Computed values

[rev-vdW-DF2//r²SCAN+rVV10] fluorinated monoclinic HfO2(-111) surface at a F coverage of 18.3 nm⁻², reaction HfBr3* + F* + SiBr4(g) → HfBr4* + SiFBr3(g) at a top Hf atom (originally bonded to 6 F; already out on the surface, 6.3 Å from its lattice site), for a reconstructed variant of the surface, lateral cell area 1.31 nm² (remark: not checked against measurements; a state may be metastable; the surface has many rebuilt forms, and lower ones may exist; the surface is metastable, as it has a lower form): reaction energy of the ligand's uptake = 0.04 eV
[RPBE//r²SCAN+rVV10] (100) surface of HfF4 with one extra HfF4 unit, reaction Hf(OCH3)2* + F* + CH3OH(g) → Hf(OCH3)3* + HF(g) at the added Hf atom (originally bonded to 6 F), A = 1.52 nm² per surface cell (remark: not checked against measurements): reaction energy of the ligand's uptake = 0.07 eV
[ωB97M-V//r²SCAN+rVV10] CdF2(111) surface, reaction Cd(acac)* + F* + Sn(acac)2(g) → Cd(acac)2* + SnF(acac)(g) at a top Cd atom (originally bonded to 7 F), A = 1.50 nm² per surface cell (remark: not checked against measurements): reaction energy of the ligand's uptake = -0.11 eV
[HSE06-D3(BJ)//r²SCAN+rVV10] (0001) face of beta-Si3N4 bearing 6.0 fluorine atoms and 6.0 NH per square nanometer, reaction Si* + F* + Hacnac(g) → Si(acnac)* + HF(g) (acnac = 4-iminopent-2-en-2-olate) at a top Si atom (originally bonded to 3 N and 1 F), A = 1.50 nm² per surface cell (remark: not checked against measurements): reaction energy of the ligand's uptake = 0.56 eV
[ωB97M-V//r²SCAN+rVV10] fluorinated α-Al2O3(0001), with 10.2 F per nm², reaction Al* + F* + CF3COOH(g) → Al(CF3COO)* + HF(g) at a top Al atom (originally bonded to 3 F and 3 O), in a rebuilt form of the surface, 1.37 nm² cell (remark: not checked against measurements; the surface has many rebuilt forms, and lower ones may exist): reaction energy of the ligand's uptake = -1.02 eV
[HSE06-D3(BJ)//r²SCAN+rVV10] α-PdCl2 (110), reaction Pd* + Cl* + CH3OH(g) → Pd(OCH3)* + HCl(g) at a top Pd atom (originally bonded to 4 Cl), A = 1.55 nm² per surface cell (remark: not checked against measurements): reaction energy of the ligand's uptake = 0.77 eV
[RPBE//r²SCAN+rVV10] (111) crystal plane of beta-phase PbF2, as a surface, reaction Pb* + F* + HCOOH(g) → Pb(HCOO)* + HF(g) at a top Pb atom (originally bonded to 7 F), A = 1.35 nm² per surface cell (remark: not checked against measurements; may include a rearrangement of the surface): reaction energy of the ligand's uptake = 1.36 eV
[ωB97M-V//r²SCAN+rVV10] SnF4(001), reaction Sn(CH3COO)* + F* + CH3COOH(g) → Sn(CH3COO)2* + HF(g) at a top Sn atom (originally bonded to 6 F), 1.65 nm² cell (remark: not checked against measurements): reaction energy of the ligand's uptake = 0.00 eV
[ωB97M-V//r²SCAN+rVV10] α-AlF3(01-12) with one added AlF3 unit, reaction Al(CH3COO)2* + F* + CH3COOH(g) → Al(CH3COO)3* + HF(g) at the added Al atom (originally bonded to 5 F), 1.92 nm² cell (remark: not checked against measurements; a state is an ion pair, not a neutral adsorbed molecule; a state may be metastable): reaction energy of the ligand's uptake = 0.11 eV
[HSE06-D3(BJ)//r²SCAN+rVV10] amorphous HfOF2 (a-HfOF2), reaction Hf(C2H5)* + F* + C2H6(g) → Hf(C2H5)2* + HF(g) at a top Hf atom (originally bonded to 6 F), A = 1.39 nm² per surface cell (remark: not checked against measurements; a state may be metastable; one site of one small amorphous model): reaction energy of the ligand's uptake = 2.13 eV
[r²SCAN+rVV10] SnO2 (rutile, P4₂/mnm, clean (110) surface), reaction Sn(SCH3)* + CH3SH(g) → Sn(SCH3)2* + H* (on O) at a top Sn atom (originally bonded to 5 O), A = 1.29 nm² per surface cell (remark: not checked against measurements; a state may be metastable; sensitive to the slab's thickness): reaction energy of the ligand's uptake = -0.65 eV